{"compound": "TaWCo4", "space_group": "F-43m", "system": "non-spin-polarized", "method": "PBE", "a-axis lattice constant [Å]": 6.673, "calculated density [g/cm3]": 13.43, "mean NN distance [Å]": 2.492}